First-principles data

GaAlSe3 in Cmc21 was studied in a calculation of effective masses (r²SCAN on HSE06+D3's structure, without spin-orbit coupling), where its avg. mh* equals 0.92 m_0, its electron density-of-states effective mass equals 0.75 m_0, its lightest principal electron mass equals 0.28 m_0, its electron effective mass in the heaviest direction equals 1.24 m_0, its energy separation to the next conduction band at the CBM equals 0.72 eV and its DOS effective mass md* for holes equals 1.55 m_0.

Mg3Sb2 in P-3m1 was studied in r²SCAN+rVV10, averaged at 300 K, where its avg. mh* equals 0.28 m_0. Measurements on Mg3Sb2 (P-3m1) find a hole mass of 0.57 m_e (approximate).

K2NiF4-type Ca2GeO4 was studied in r²SCAN, averaged at 300 K, where its avg. mh* equals 1.42 m_0.

tetragonal KMgP in P4/nmm, no. 129 was studied in a calculation of effective masses (r²SCAN on HSE06's structure, without spin-orbit coupling), where its avg. mh* equals 0.96 m_0, its electron density-of-states effective mass equals 0.24 m_0, its lightest principal electron mass equals 0.24 m_0, its electron effective mass in the heaviest direction equals 0.29 m_0, its energy separation to the next conduction band at the CBM equals 0.25 eV and its DOS effective mass md* for holes equals 3.27 m_0.

Within r²SCAN+rVV10, averaged at 300 K, orthorhombic HfGeTe4 in Cmc2_1, no. 36 is found to have an avg. mh* of 0.46 m_0.

Within r²SCAN+rVV10, averaged at 300 K, tetragonal Sr2GaNbO6 in I4/mmm, no. 139 is found to have an avg. mh* of 2.07 m_0.

rhombohedral CsTlI3 in R-3, no. 148 was studied in r²SCAN+rVV10, averaged at 300 K, where its avg. mh* equals 0.62 m_0.

orthorhombic Ba2MnS3 in Pnma, no. 62 was studied in r²SCAN+rVV10, averaged at 300 K, where its avg. mh* equals 4.91 m_0.

Within a calculation of effective masses (r²SCAN on HSE06's structure, without spin-orbit coupling), rhombohedral Cd3SiO5 in R3m, no. 160 is found to have an avg. mh* of 6.94 m_0, an electron density-of-states effective mass of 0.38 m_0, a lightest principal electron mass of 0.37 m_0, an electron effective mass in the heaviest direction of 0.43 m_0, an energy separation to the next conduction band at the CBM of 4.27 eV and a DOS effective mass md* for holes of 15.45 m_0.

Within a calculation of effective masses (r²SCAN on HSE06's structure, without spin-orbit coupling), CaPtO3 in Cmcm is found to have an avg. mh* of 2.48 m_0, an electron density-of-states effective mass of 3.86 m_0, a lightest principal electron mass of 0.77 m_0, an electron effective mass in the heaviest direction of 6.42 m_0, an energy separation to the next conduction band at the CBM of 0.05 eV and a DOS effective mass md* for holes of 7.54 m_0.

Within r²SCAN+rVV10, averaged at 300 K, hexagonal Li2Ba3CuAs3 in P-6m2, no. 187 is found to have an avg. mh* of 0.43 m_0.

Within r²SCAN+rVV10, averaged at 300 K, hexagonal BaPb2P2 in P6_3/mmc, no. 194 is found to have an avg. mh* of 0.23 m_0.

trigonal HgAs2 in P-3m1, no. 164 was studied in r²SCAN+D4, averaged at 300 K, where its avg. mh* equals 0.29 m_0.

Within r²SCAN+rVV10, averaged at 300 K, tetragonal CsSb2Br7 in I4/mmm, no. 139 is found to have an avg. mh* of 0.10 m_0.

rhombohedral Cs2TlSbI6 in R-3, no. 148 was studied in r²SCAN+rVV10, averaged at 300 K, where its avg. mh* equals 0.19 m_0.

Within r²SCAN, averaged at 300 K, orthorhombic Cu3PSe4 in Pmn2_1, no. 31 is found to have an avg. mh* of 0.68 m_0.